bare Mo(110) surface, reaction ZnEt2 → ZnEt* + Et* (ZnEt2 = diethylzinc) at a full inhibitor layer of (dimethylamino)trimethylsilane (bound by SiMe3(NMe2) → SiC5H14N* + ½ H2; 2.0 per nm²), surface cell area 1.54 nm², p = 10 Pa; transition-state theory on optB88-vdW//r²SCAN+rVV10 (remark: not checked against measurements; a lower path may exist; from a constrained structure, not a true saddle; the inhibitors move aside, over an unknown barrier; the top may be a constrained point on the way into the layer; with estimated vibrations); log10 of the net rate per site in s⁻¹ at 150 °C, for this reaction in the absence of competing ones 0.3; log10 of the net rate per site in s⁻¹ at 250 °C, for this reaction in the absence of competing ones 0.0; log10 of the net rate per site in s⁻¹ at 350 °C, for this reaction in the absence of competing ones -0.3
amorphous Al2O3 with 7.2 OH per nm², reaction O-H* + SiPh(OMe)3 → O-SiPh(OMe)2* + MeOH (SiPh(OMe)3 = trimethoxy(phenyl)silane), 2.22 nm² cell, gas at 10 Pa; transition-state theory on rev-vdW-DF2//r²SCAN+rVV10 (remark: this method missed its lab check on sticking probabilities; a higher saddle may lie on the way; a lower path may exist; an unconfirmed saddle; one patch of a glass that a learned potential made; the saddle may be that of another motion; the slab has a lower form; with estimated vibrations); log10 of the net rate per site in s⁻¹ at 150 °C, for this reaction in the absence of competing ones 4.3; log10 of the net rate per site in s⁻¹ at 250 °C, for this reaction in the absence of competing ones 4.2; log10 of the net rate per site in s⁻¹ at 350 °C, for this reaction in the absence of competing ones 3.5; log10 of the net rate per site in s⁻¹ at 450 °C, for this reaction in the absence of competing ones 2.6
amorphous TiO2 with 4.1×10¹⁴ OH/cm², reaction MoCl5 → MoCl4* + Cl* at a full inhibitor layer of acetylacetone (enol) (bound by Hacac + OH* → C5H7O2* + H2O; 2.0 per nm²), less one molecule per cell,, surface cell area 1.46 nm², p = 10 Pa; transition-state theory on rev-vdW-DF2//r²SCAN+rVV10 (remark: not checked against measurements; from a constrained structure, not a true saddle; one patch of a glass that a learned potential made; the product can fall back, so it assumes a further step that takes 1 s; the true top may be higher; with estimated vibrations); log10 of the net rate per site in s⁻¹ at 250 °C, for this reaction in the absence of competing ones -2.6; log10 of the net rate per site in s⁻¹ at 400 °C, for this reaction in the absence of competing ones -5.2; log10 of the net rate per site in s⁻¹ at 550 °C, for this reaction in the absence of competing ones -6.8
amorphous HfO2 with 6.7×10¹⁴ OH/cm², reaction O-H* + HfCl4 → O-HfCl3* + HCl at a full inhibitor layer of ethanethiol (bound by EtSH + OH* → C2H5S* + H2O; 3.3 per nm²), surface cell area 1.19 nm², p = 10 Pa; transition-state theory on optB88-vdW//r²SCAN+rVV10 (remark: not checked against measurements; from a constrained structure, not a true saddle; one patch of a glass that a learned potential made; the separated products may be too high; with estimated vibrations); log10 of the net rate per site in s⁻¹ at 150 °C, for this reaction in the absence of competing ones 4.2; log10 of the net rate per site in s⁻¹ at 250 °C, for this reaction in the absence of competing ones 4.1; log10 of the net rate per site in s⁻¹ at 350 °C, for this reaction in the absence of competing ones 4.0
methylated amorphous SiO2 (a model of SiOCH), with 2.8 Si-CH3 and 1.4 OH per nm², reaction O-H* + Si3H8 → O-SiH(SiH3)2* + H2, 1.45 nm² cell, gas at 10 Pa; transition-state theory on r²SCAN+rVV10 (remark: this method missed its lab check on sticking probabilities; one patch of a glass that a learned potential made; the slab may have a lower form); log10 of the net rate per site in s⁻¹ at 150 °C, for this reaction in the absence of competing ones -13.3; log10 of the net rate per site in s⁻¹ at 250 °C, for this reaction in the absence of competing ones -10.9; log10 of the net rate per site in s⁻¹ at 350 °C, for this reaction in the absence of competing ones -9.2; log10 of the net rate per site in s⁻¹ at 450 °C, for this reaction in the absence of competing ones -8.0
bare W(110) surface, reaction WCl5 → WCl4* + Cl*, surface cell area 1.13 nm², p = 10 Pa; transition-state theory on optB88-vdW//r²SCAN+rVV10 (remark: r2SCAN+rVV10 missed its lab check on sticking probabilities; a lower, reacted state exists; an upper limit; no saddle was found); log10 of the net rate per site in s⁻¹ at 150 °C, for this reaction in the absence of competing ones 4.1; log10 of the net rate per site in s⁻¹ at 250 °C, for this reaction in the absence of competing ones 4.1; log10 of the net rate per site in s⁻¹ at 350 °C, for this reaction in the absence of competing ones 4.0; log10 of the net rate per site in s⁻¹ at 450 °C, for this reaction in the absence of competing ones 4.0
amorphous Si3N4 with 4.3 NH2 and 4.3 NH per nm², carrying the product of Ru(tmm)(CO)3 → Ru(tmm)(CO)2* + CO, reaction Ru(tmm)(CO)2* + H2 → Ru(tmm)(CO)(H2)* + CO, surface cell area 1.16 nm², p = 10 Pa; transition-state theory on ωB97M-V//r²SCAN+rVV10 (remark: not checked against measurements; a lower path may exist; its edge-sharing tetrahedra may be unusually reactive; one patch of a glass that a learned potential made; the slab has a lower form; with estimated vibrations); log10 of the net rate per site in s⁻¹ at 150 °C, for this reaction in the absence of competing ones -20.1; log10 of the net rate per site in s⁻¹ at 250 °C, for this reaction in the absence of competing ones -15.5; log10 of the net rate per site in s⁻¹ at 350 °C, for this reaction in the absence of competing ones -12.4; log10 of the net rate per site in s⁻¹ at 450 °C, for this reaction in the absence of competing ones -10.1
bare Ru(0001) surface, reaction Ru(tmm)(CO)3 → Ru(tmm)(CO)2* + CO* (Ru(tmm)(CO)3 = tricarbonyl(trimethylenemethane)ruthenium) at a full inhibitor layer of acetic acid (bound by AcOH → C2H3O2* + ½ H2; 7.6 per nm²), surface cell area 1.57 nm², p = 10 Pa; transition-state theory on r²SCAN+rVV10 (remark: not checked against measurements; a surface atom is drawn up, over an unknown barrier; from a constrained structure, not a true saddle; its electronic state is in doubt; other bonds change too; the final products' energy is unknown; with estimated vibrations); log10 of the net rate per site in s⁻¹ at 150 °C, for this reaction in the absence of competing ones -69.0; log10 of the net rate per site in s⁻¹ at 250 °C, for this reaction in the absence of competing ones -56.1; log10 of the net rate per site in s⁻¹ at 350 °C, for this reaction in the absence of competing ones -47.2
Co(0001) precovered with one monolayer of H in threefold fcc hollows, reaction BuSH → SH* + C4H9* (BuSH = butanethiol), surface cell area 0.84 nm², p = 10 Pa; transition-state theory on rev-vdW-DF2//r²SCAN+rVV10 (remark: this method missed its lab check on sticking probabilities; the product can fall back, so it assumes a further step that takes 1 s; with estimated vibrations); log10 of the net rate per site in s⁻¹ at 150 °C, for this reaction in the absence of competing ones -27.5; log10 of the net rate per site in s⁻¹ at 250 °C, for this reaction in the absence of competing ones -24.9; log10 of the net rate per site in s⁻¹ at 350 °C, for this reaction in the absence of competing ones -23.2; log10 of the net rate per site in s⁻¹ at 450 °C, for this reaction in the absence of competing ones -21.8
hydroxylated ZrO2(-111) in the monoclinic phase, with 4.5 bridging OH/nm², reaction [C2H5O]* + Hf(NMe2)4 → NMe2* + [C2H5O]Hf(NMe2)3 (Hf(NMe2)4 = tetrakis(dimethylamido)hafnium) at a full inhibitor layer of ethanol (bound by EtOH + OH* → C2H5O* + H2O; 4.5 per nm²), less one molecule per cell,, surface cell area 1.33 nm², p = 10 Pa; transition-state theory on ωB97M-V//r²SCAN+rVV10 (remark: not checked against measurements; a higher saddle may lie on the way; no saddle was found; the products lie above the transition state; with estimated vibrations); log10 of the net rate per site in s⁻¹ at 150 °C, for this reaction in the absence of competing ones -21.8; log10 of the net rate per site in s⁻¹ at 250 °C, for this reaction in the absence of competing ones -17.1; log10 of the net rate per site in s⁻¹ at 350 °C, for this reaction in the absence of competing ones -13.9
bare Cu(111) surface, reaction Hthd → C11H19O2* + H* (by C-H scission; Hthd = 2,2,6,6-tetramethyl-3,5-heptanedione (enol)), surface cell area 1.48 nm², p = 10 Pa; transition-state theory on r²SCAN+rVV10 (remark: this method missed its lab check on sticking probabilities; assumes that the H is carried off; with estimated vibrations); log10 of the net rate per site in s⁻¹ at 150 °C, for this reaction in the absence of competing ones -2.7; log10 of the net rate per site in s⁻¹ at 250 °C, for this reaction in the absence of competing ones -2.2; log10 of the net rate per site in s⁻¹ at 350 °C, for this reaction in the absence of competing ones -1.8; log10 of the net rate per site in s⁻¹ at 450 °C, for this reaction in the absence of competing ones -1.5
Cu2O(100) with a bridging OH density of 5.6 nm⁻², as a model of the native oxide on Cu, reaction [C2H3O2]* + MoCl5 → Cl* + [C2H3O2]MoCl4* at a full inhibitor layer of acetic acid (bound by AcOH + OH* → C2H3O2* + H2O; 5.6 per nm²), less one molecule per cell,, surface cell area 1.43 nm², p = 10 Pa; transition-state theory on HSE06-D3(BJ)//r²SCAN+rVV10 (remark: not checked against measurements; from a constrained structure, not a true saddle; in the adsorbed product the ligand only bridges to the surface; the constraint may raise the top; the product can fall back, so it assumes a further step that takes 1 s; with estimated vibrations); log10 of the net rate per site in s⁻¹ at 250 °C, for this reaction in the absence of competing ones 2.9; log10 of the net rate per site in s⁻¹ at 400 °C, for this reaction in the absence of competing ones 0.0; log10 of the net rate per site in s⁻¹ at 550 °C, for this reaction in the absence of competing ones -2.5